DFT results

| crystal | symmetry | case | functional | nearest-neighbor distance of Cr at the dislocation core, charge state 0 [Å] | Löwdin charge on Cr at the dislocation core in charge state 0 [e] | Hirshfeld μ(Cr), core site, charge state 0 [μ_B] | distance r from the core center, most stable site, charge state 0 [Å] | excess Voronoi volume of its most stable site in the clean dislocation core, for charge state 0 [%] |
|---|---|---|---|---|---|---|---|---|
| Si (silicon) | Fd-3m, No. 227 | Cr_Si at the 60° perfect dislocation, Burgers vector 1/2⟨110⟩, line along ⟨110⟩, glide plane (111), core structure: glide set, with a 5/7 ring and its core atoms paired along the line, one defect per 15.4 Å of line | r2SCAN | 2.43 | 0.72 | 3.50 | 2.4 | -0.3 |